Simulation summary

DFT-r2SCAN run on niobium trialuminide (NbAl3) (I4/mmm, no. 139), solute Co atoms, Δμi ≤ 0 and vacancy E_f ≥ 0 as the only bounds on the rich limits, no limits from other compounds (remark: this method missed its lab check) finished: equilibrium activation energy for diffusion by the Al vacancy mechanism, relative to its most stable site (Nb-rich limit) = 3.18 eV, Q (V_Al mechanism, equilibrium, Al-rich, from the most stable site) = 4.89 eV